When HoAuAl [Pnma, no. 62] is calculated with DFT-r2SCAN, the volume-normalized absorption cross section of a small nanosphere in water (400–700 nm) is 21 μm²/μm³ and the volume-normalized absorption cross section of a small nanosphere in water (700–1350 nm) is 5.7 μm²/μm³.